Simulation summary

Crystal & Symmetry & System & Method & Result \\
\hline
Ta$_{4}$Tl$_{3}$O$_{12}$ & #166 & - & r²SCAN & total magnetic moment per atom 0.00 Bohr magnetons per atom \\
VCuAgCsTe$_{4}$ & #33 & temperature: 300 & r²SCAN+rVV10 & LTC in the direction of easiest heat flow at 300 K from the phonon Boltzmann equation at the r2SCAN level 0.48 W/mK; mean κ$_{lat}$ at 300 K with no phonon–isotope scattering (r2SCAN phonon BTE) 0.40 W/mK; proportion of heat-carrying phonon scattering due to four-phonon interactions in an r2SCAN BTE calculation at 300 K 17.1 %; r2SCAN BTE mean free path Λ$_{50}$ at 50% thermal conductivity accumulation at 300 K 12.9 nm; a-axis lattice thermal conductivity at 300 K (r2SCAN, phonon BTE) 0.44 W/mK; b-axis κ$_{l}$ at T = 300 K obtained by solving the BTE with the r²SCAN functional 0.25 W/mK \\